Crystal & Case & Theory & Remark & Adsorption energy E_ads of the reactant (negative = exothermic) [eV] & Overall reaction energy ΔE (isolated reactants → isolated products) [eV] & Reaction energy ΔE at the best site sampled, with reactants and products at infinite separation [eV] & Reaction energy ΔE from non-interacting reactants to adsorbed products, desorption not included [eV] & Gaseous product desorption energy [eV] \\
\hline
α-cristobalite SiO2(101) at a hydroxyl coverage of 4.9 nm⁻² (one OH per silanol Si) & reaction O-Ta(NMe2)4* + H2S → O-Ta(NMe2)3(SH)* + HNMe2 (co-reactant's ligand exchange; following O-H* + Ta(NMe2)5 → O-Ta(NMe2)4* + HNMe2; the grafted Ta is bonded to one O of the surface), 1.63 nm² cell & RPBE//r2SCAN+rVV10 & not checked against measurements & -0.01 & -0.97 & -0.97 & -0.56 & -0.41 \\